Calculated properties

1. In₂Al₃As₅ [Imm2, orthorhombic], (100) face, film thickness 8.3 Å: PBE0@PBE electron affinity 3.6 eV